DFT results

Task: estimate the DFT-HSE06 result for mercury zinc cadmium selenide (HgZnCdSe3) (Cc, No. 9) (+1% uniaxial strain along [010]).
Answer: calculated bandgap energy 1.06 eV

Q: What does r²SCAN+SOC give for barium lead sulfide (Ba2PbS3) (P-3m1, No. 164)?
A: The calculated bandgap energy is 1.99 eV.

Task: estimate the DFT (LDA) result for scandium zirconium tantalum oxide (ScZrTaO6) (P4_2nm, No. 102) (+2.4% biaxial strain in the (001) plane).
Answer: calculated bandgap energy 3.16 eV

Task: estimate the DFT-PBEsol result for Be4Se3O (P-43m, No. 215) (on the lattice of Be4S3O).
Answer: calculated bandgap energy 1.31 eV

Task: estimate the PBEsol+DMFT result for the Ir-Ru compound IrRu (Pm-3m, No. 221).
Answer: calculated bandgap energy 0.00 eV

Task: estimate the DFT-r2SCAN result for Be3MgSeTe3 (R3m, No. 160) (-2.4% uniaxial strain along [0001]).
Answer: calculated bandgap energy 2.11 eV

Q: What does HISS give for Al3Ga2Sb2As3 (Cm) (-0.5% biaxial strain in the (001) plane)?
A: The calculated bandgap energy is 1.73 eV.

Task: estimate the HISS result for francium iron fluoride (FrFeF6) (R-3, No. 148).
Answer: calculated bandgap energy 4.94 eV

Task: estimate the BLYP result for RbKIn2PbSn (Imm2, No. 44).
Answer: calculated bandgap energy 0.00 eV

Task: estimate the DFT-HSE06 result for TiTa2Ru3 (P4/mmm).
Answer: calculated bandgap energy 0.00 eV

Task: estimate the TM result for Rb2TlInO4 (P2/m).
Answer: calculated bandgap energy 1.30 eV

Task: estimate the optB88-vdW result for Cs3ClBr2 (Immm, No. 71).
Answer: calculated bandgap energy 4.39 eV

Q: What does DFT-HSE06 give for the Pt-Ga-Al compound PtGaAl2 (Cmcm, No. 63)?
A: The calculated bandgap energy is 0.00 eV.

Task: estimate the HISS result for the Mg-Y-Sc-Au compound MgYScAu2 (I-4m2, No. 119).
Answer: calculated bandgap energy 0.00 eV

Task: estimate the DFT-HSE06 result for the Y-Zr-Au compound YZr2Au (P4mm, No. 99).
Answer: calculated bandgap energy 0.00 eV

Task: estimate the DFT-HSE06 result for chalcopyrite ZnSnN2 (I-42d).
Answer: calculated bandgap energy 1.18 eV

Task: estimate the DFT-HSE06 result for Ba4Mg2Sb3As (Cm, No. 8).
Answer: calculated bandgap energy 1.21 eV

Task: estimate the AM05 result for palladium platinum antimonide (PdPt2Sb2) (R-3m, No. 166) (+2% uniaxial strain along [1-100]).
Answer: calculated bandgap energy 0.00 eV

Task: estimate the vdW-DF-C09 result for potassium rubidium silver selenide (KRb3Ag4Se4) (I4mm, No. 107).
Answer: calculated bandgap energy 0.47 eV

Task: estimate the DFT-PBEsol result for Ca2In3GaTe8 (Pm) (+3.6% biaxial strain in the (010) plane).
Answer: calculated bandgap energy 0.64 eV

Task: estimate the r²SCAN0 result for B4N3P (Pm, No. 6).
Answer: calculated bandgap energy 2.62 eV

Q: What does HISS give for the Ru-Ni compound Ru3Ni (Pmm2, No. 25)?
A: The calculated bandgap energy is 0.00 eV.

Q: What does vdW-DF3-opt1 give for lithium magnesium mercury fluoride (Li2MgHgF6) (R3, No. 146) (+3% uniaxial strain along [0001])?
A: The calculated bandgap energy is 2.87 eV.

Task: estimate the DFT (LDA) result for NiAs-type ScTe (P6_3/mmc, No. 194) (+1% biaxial strain in the (11-20) plane).
Answer: calculated bandgap energy 0.00 eV